Computed values

Ca₃PdIn₃Sn₂(10-10) surface (space group P-62m, no. 189), 6.5 Å film by r2SCAN => average nearest-neighbor distance ⟨d_NN⟩ 2.969 Å, slab thickness between the outermost nuclei 5.136 Å, smallest interatomic separation 2.910 Å
Co5Ag3 (space group Imm2), (100) surface, 6.6 Å film by PBEsol => average nearest-neighbor distance ⟨d_NN⟩ 2.397 Å, slab thickness between the outermost nuclei 5.731 Å, smallest interatomic separation 2.254 Å
Ga₄BP₄Sb(11-20) surface (space group R3m, no. 160), 5.7 Å film by r2SCAN => average nearest-neighbor distance ⟨d_NN⟩ 2.242 Å, slab thickness between the outermost nuclei 4.660 Å, smallest interatomic separation 1.772 Å
Sc₂GeTe₄(001) surface (space group P-1, no. 2), 12.8 Å film by r2SCAN => average nearest-neighbor distance ⟨d_NN⟩ 2.770 Å, slab thickness between the outermost nuclei 12.60 Å, smallest interatomic separation 2.659 Å
MnCr2TaO8 (space group Cmmm), (100) surface, 9.5 Å film by r2SCAN (remark: not the ground state) => average nearest-neighbor distance ⟨d_NN⟩ 1.883 Å, slab thickness between the outermost nuclei 8.780 Å, smallest interatomic separation 1.783 Å
LaScCu₄(10-10) surface (space group P6/mmm, no. 191), 11.0 Å film by r2SCAN => average nearest-neighbor distance ⟨d_NN⟩ 2.587 Å, slab thickness between the outermost nuclei 9.646 Å, smallest interatomic separation 2.394 Å
Cs₂SrZn₂S₄(010) surface (space group C2/m, no. 12), 6.1 Å film by HSE06 => average nearest-neighbor distance ⟨d_NN⟩ 2.570 Å, slab thickness between the outermost nuclei 4.334 Å, smallest interatomic separation 2.133 Å
Pb₄SnSeTe₄(11-20) surface (space group R-3m, no. 166), 9.0 Å film by r2SCAN => average nearest-neighbor distance ⟨d_NN⟩ 2.973 Å, slab thickness between the outermost nuclei 7.082 Å, smallest interatomic separation 2.868 Å
ScCu₂Si(001) surface (space group Cmcm, no. 63), 12.6 Å film by r2SCAN => average nearest-neighbor distance ⟨d_NN⟩ 2.444 Å, slab thickness between the outermost nuclei 11.79 Å, smallest interatomic separation 2.264 Å
AsP (space group P3m1, no. 156), two-dimensional structure, 2 layers by r2SCAN+D3(BJ) => average nearest-neighbor distance ⟨d_NN⟩ 2.367 Å, thickness between the outermost atoms 5.938 Å, mean interlayer d-spacing 4.638 Å
filled β-Mn-type Mo₃Pt₂N(001) surface, 5.1 Å film by r2SCAN => average nearest-neighbor distance ⟨d_NN⟩ 2.207 Å, slab thickness between the outermost nuclei 4.046 Å, smallest interatomic separation 1.924 Å
Ba₃LaO₄(010) surface (space group C2/m, no. 12), 9.4 Å film by r2SCAN => average nearest-neighbor distance ⟨d_NN⟩ 2.448 Å, slab thickness between the outermost nuclei 8.006 Å, smallest interatomic separation 2.268 Å
Rb₄KI₅(001) surface (space group I4/mmm, no. 139), 18.1 Å film by HSE06 => average nearest-neighbor distance ⟨d_NN⟩ 3.659 Å, slab thickness between the outermost nuclei 14.78 Å, smallest interatomic separation 3.600 Å
BaMg2AgGa (space group I4mm), (100) surface, 4.7 Å film by PBEsol => average nearest-neighbor distance ⟨d_NN⟩ 2.744 Å, slab thickness between the outermost nuclei 2.810 Å, smallest interatomic separation 2.512 Å
V₃Zn₃Al(0001) surface (space group P6₃/m, no. 176), 6.5 Å film by r2SCAN => average nearest-neighbor distance ⟨d_NN⟩ 2.603 Å, slab thickness between the outermost nuclei 4.634 Å, smallest interatomic separation 2.473 Å
TaCrAlC (space group P-6m2), (11-20) surface, 7.4 Å film by r2SCAN => average nearest-neighbor distance ⟨d_NN⟩ 2.192 Å, slab thickness between the outermost nuclei 6.023 Å, smallest interatomic separation 1.946 Å